Calculated properties

[rVV10] HfRh4In2Si [P4/mmm], +2% biaxial strain in the (001) plane, other dimensions held: DOS within ~0.2 eV of EF = 0.562 states/eV per atom
[r2SCAN meta-GGA] Hf2TiCrN4 [Pmm2], +1.6% biaxial strain in the (100) plane, other dimensions held: DOS within ~0.2 eV of EF = 0.369 states/eV per atom, near-EF spin polarization = -3.24 %, highest spin moment of any atom = 2.824 μB